According to r2SCAN+rVV10, amorphous Sn71Al29 oxide (remark: a learned potential made the glass) has a material density of 5.84 g/cm³.
According to r2SCAN+rVV10, amorphous (SiO2)0.697(Al2O3)0.124(CaO)0.18 (remark: a learned potential made the glass) has a material density of 2.59 g/cm³.
According to r2SCAN+rVV10, amorphous Sn64Si24Ga12 oxide (remark: a learned potential made the glass) has a material density of 5.299 g/cm³, a Young modulus of 98.877 GPa, an average number of nearest neighbors per cation of 5.174, a mean nearest-neighbour bond distance of 1.962 Å and a ΔEf of -2.009 eV atom⁻¹.
At the r2SCAN+rVV10 level, amorphous (ZnO)0.721(In2O3)0.093(WO3)0.186 (remark: a learned potential made the glass) shows a material density of 6.253 g/cm³, a Young modulus of 87.304 GPa, an average number of nearest neighbors per cation of 4.669, a mean nearest-neighbour bond distance of 1.995 Å and a ΔEf of -1.797 eV atom⁻¹.
According to r2SCAN+rVV10, amorphous (SiO2)0.947(Y2O3)0.053 (remark: a learned potential made the glass; the cells have voids) has a material density of 2.53 g/cm³.
At the r2SCAN+rVV10 level, amorphous Ta71Bi29 oxide (remark: a learned potential made the glass) shows a material density of 8.11 g/cm³.
At the r2SCAN+rVV10 level, amorphous Hf88Mg12 oxide (remark: a learned potential made the glass) shows a material density of 8.929 g/cm³, a Young modulus of 145.697 GPa, an average number of nearest neighbors per cation of 6.170, a mean nearest-neighbour bond distance of 2.098 Å and a ΔEf of -3.656 eV atom⁻¹.
According to DFT-r2SCAN, amorphous Fe66Zr17Ga10Mo7 (remark: a learned potential made the glass) has a material density of 7.68 g/cm³.
According to r2SCAN+rVV10, amorphous Si0.59Al0.41O0.77N0.683 (remark: a learned potential made the glass) has a material density of 2.931 g/cm³, a Young modulus of 177.700 GPa, an average number of nearest neighbors per cation of 4.138, a mean nearest-neighbour bond distance of 1.761 Å and a ΔEf of -2.093 eV atom⁻¹.
According to r2SCAN+rVV10, amorphous (In2O3)0.515(ZnO)0.485 (remark: a learned potential made the glass) has a material density of 6.58 g/cm³.
According to DFT-r2SCAN, amorphous Fe66B29C5 (remark: a learned potential made the glass) has a material density of 7.05 g/cm³.
At the r2SCAN+rVV10 level, amorphous (HfO2)0.609(Al2O3)0.291(La2O3)0.033(SiO2)0.066 (remark: a learned potential made the glass) shows a material density of 6.62 g/cm³.